- amorphous SiO2 with 4.1 F per nm², etch step (*O)SiF3 + CF2(g) → SiF3-CF2-*O (CF2 inserting into the Si-O back bond; once the site has reacted with 1 HF), at a site with one Si that starts bonded to F at 1.56, F at 1.57, F at 1.57 and O at 1.61 Å, whose 1.61 Å bond breaks, 1.45 nm² cell: r2SCAN+rVV10 (remark: one patch of a glass that a learned potential made; one site of one small amorphous model; the surface is metastable, as it has a lower form) bond length d_Si–C in the product for the bond formed in the reaction 1.93 Å, bond length d_O–C in the product for the bond formed in the reaction 1.37 Å
- 4H-SiC(0001) with single-bilayer steps and hydrogen passivation everywhere but the reaction site, reaction SiCl4(g) → SiCl3* + Cl* (dissociative adsorption; SiCl3 goes to the C atom and Cl to the Si atom) at an atom of a step's edge and the lower terrace's nearest (bare C and bare Si), slab model with a 2.62 nm² lateral cell: r2SCAN+rVV10 d_Si-C (new bond, final state) 1.93 Å, d_Cl-Si (new bond, final state) 2.06 Å